DFT results

[r2SCAN ΔSCF on r2SCAN+rVV10 geometries] clean TiN(100), surface Ti atom (bonded to 5 N, and to C of the adsorbate; 0.1 Å above the adsorbate-free surface's top heavy atom) beside the adsorbed product of the step ZnEt2 → ZnEt* + Et*, coverage 0.86 per nm² (remark: its lab check passed, but had no case like this; the product may have lower forms): core-level Ti 2p3/2 binding-energy shift (relative to the substrate's own line) = 0.38 eV, initial-state part of the Ti 2p3/2 shift (relative to the substrate's own line) = 0.27 eV, final-state (screening) part of the Ti 2p3/2 shift (relative to the substrate's own line) = 0.11 eV
[HSE06 ΔSCF on r2SCAN+rVV10 geometries] chlorine-passivated α-Al₂O₃(0001), 5.1 terminal Cl + 5.1 bridging OH per nm², Ti atom (in C9H21O3Ti; bonded to 3 O, and to 3 O of the surface) of the adsorbed product of the step O-H* + Ti(OiPr)4 → O-Ti(OiPr)3* + iPrOH, coverage 0.73 per nm² (remark: not checked against measurements; the product may have lower forms; less sure, as electrons probably drifted into a level that the hole pulls down; less sure for a transition metal in a compound): core-level Ti 2p3/2 binding-energy shift (relative to Ti bonded to 4 O in gaseous Ti(OiPr)4) = 2.64 eV